crystal & space group & system & method & remark & migration barrier at +2% biaxial strain in the (001) plane in the most favourable orientation [eV] \\
\hline
zinc-blende GaP & F-43m & Ni migration by the interstitial mechanism, path: the lowest for long-range travel, charge 0 & DFT-r2SCAN & it may have changed its form; not checked against measurements & 0.646 \\